DFT results

Formula & Case & Method & Remark & Result \\
\hline
amorphous InGaZnO_x (In/Ga/Zn molar ratio 4/1/1) & In atom (bonded to 6 O; 3.82 Å from the defect) at interstitial H (charge +1; as a hydroxyl; nearest metals Ga at 2.7 Å, Ga at 2.7 Å, In at 2.8 Å, In at 2.8 Å and In at 3.0 Å) & LAK on r2SCAN geometries & such values missed their lab check, which had only other elements; a learned potential made the glass & ¹¹⁵In NMR quadrupolar coupling parameter C_Q -137 MHz \\
amorphous InGaZnO_x (In/Ga/Zn molar ratio 3/2/1) & In atom (bonded to 6 O at 2.10 to 2.57 Å), defect-free, quenched sample 8 & LAK on r2SCAN geometries & such values missed their lab check, which had only other elements; a learned potential made the glass & ¹¹⁵In NMR quadrupolar coupling parameter C_Q 257 MHz \\
amorphous indium zinc oxide with an atomic In:Zn ratio of 5:1 & In atom (bonded to 5 O; 3.41 Å from the defect) at interstitial H (charge -1; as a hydroxyl; nearest metals Zn at 2.5 Å, In at 2.6 Å, In at 2.9 Å, In at 2.9 Å and In at 3.0 Å) & r2SCAN & such values missed their lab check, which had only other elements; a learned potential made the glass; it may ionize in a larger cell; metals trap two of the electrons, and in HSE06 such forms are almost never as stable as charge +1 & ¹¹⁵In NMR quadrupolar coupling parameter C_Q 218 MHz; electric field gradient asymmetry parameter 0.58 \\
amorphous InGaZnO_x (In/Ga/Zn molar ratio 1/3/6) & In atom (bonded to 5 O at 2.05 to 2.17 Å), defect-free, quenched sample 8 & r2SCAN with semicore states & such values missed their lab check, which had only other elements; a learned potential made the glass & ¹¹⁵In NMR quadrupolar coupling parameter C_Q -164 MHz \\
amorphous InGaZnO_x (In/Ga/Zn molar ratio 2/1/3) & In atom (with a share of the trapped electrons; neighbours O at 2.14, 2.16, 2.22 and 2.56 Å; nearest metal Zn at 2.81 Å; 1.44 Å from the defect) at an O vacancy (charge 0; the missing O was bonded to 1 In and 3 Zn; nearest metals In at 1.4 Å, Zn at 1.9 Å, Zn at 2.0 Å, Zn at 2.2 Å and Zn at 3.2 Å) & HSE06 on r2SCAN geometries & such values missed their lab check, which had only other elements; a learned potential made the glass; the sign means little, as η is near 1 & ¹¹⁵In NMR quadrupolar coupling parameter C_Q 245 MHz; electric field gradient asymmetry parameter 0.93 \\
amorphous InGaZnO_x (In/Ga/Zn molar ratio 10/1/1) & In atom (bonded to 6 O at 2.11 to 2.26 Å), defect-free, quenched sample 5 & r2SCAN with semicore states & such values missed their lab check, which had only other elements; a learned potential made the glass & ¹¹⁵In NMR quadrupolar coupling parameter C_Q -168 MHz \\
amorphous indium gallium oxide with an atomic In:Ga ratio of 2:1 & In atom (bonded to 6 O at 2.09 to 2.34 Å), defect-free, quenched sample 7 & LAK on r2SCAN geometries & such values missed their lab check, which had only other elements; a learned potential made the glass & ¹¹⁵In NMR quadrupolar coupling parameter C_Q -198 MHz \\
a-InGaZnO$_{4}$ (low density, 4.75 g/cc) & In atom (bonded to 5 O; 2.74 Å from the defect) at an O vacancy (charge 0; the missing O was bonded to 2 In and 1 Ga; nearest metals In at 1.5 Å, Ga at 1.7 Å, Zn at 2.5 Å, In at 2.7 Å and Ga at 3.0 Å) & HSE06 on r2SCAN geometries & such values missed their lab check, which had only other elements; a learned potential made the glass; includes a lasting rearrangement of the glass & ¹¹⁵In NMR quadrupolar coupling parameter C_Q 408 MHz \\
amorphous InGaZnO_x (In/Ga/Zn molar ratio 3/1/1) & In atom (bonded to 6 O; 3.51 Å from the defect) at an O vacancy holding one H (charge +1; as H on metal; the missing O was bonded to 3 In and 1 Zn; nearest metals In at 2.1 Å, In at 2.2 Å, Zn at 2.2 Å, In at 2.4 Å and Ga at 2.9 Å) & HSE06 on r2SCAN geometries & such values missed their lab check, which had only other elements; a learned potential made the glass & ¹¹⁵In NMR quadrupolar coupling parameter C_Q -201 MHz \\
amorphous In-Zn oxide (In:Zn = 2:1) & In atom (bonded to 6 O at 2.05 to 2.50 Å), defect-free, quenched sample 5 & r2SCAN with semicore states & such values missed their lab check, which had only other elements; a learned potential made the glass & ¹¹⁵In NMR quadrupolar coupling parameter C_Q 234 MHz \\
amorphous InGaZnO_x (In/Ga/Zn molar ratio 2/3/1) & In atom (bonded to 5 O; 2.52 Å from the defect) at interstitial H (charge +1; as a hydroxyl; nearest metals In at 2.5 Å, In at 2.6 Å, In at 2.8 Å, In at 2.9 Å and Ga at 3.1 Å) & r2SCAN & such values missed their lab check, which had only other elements; a learned potential made the glass & ¹¹⁵In NMR quadrupolar coupling parameter C_Q 251 MHz; electric field gradient asymmetry parameter 0.70 \\
amorphous InGaZnO_x (In/Ga/Zn molar ratio 1/1/2) & In atom (bonded to 4 O; 3.97 Å from the defect) at an O vacancy (charge 0; the missing O was bonded to 2 In and 1 Ga; nearest metals Ga at 1.5 Å, In at 1.7 Å, In at 2.2 Å, Ga at 3.3 Å and Ga at 3.5 Å) & HSE06 on r2SCAN geometries & such values missed their lab check, which had only other elements; a learned potential made the glass & ¹¹⁵In NMR quadrupolar coupling parameter C_Q 289 MHz \\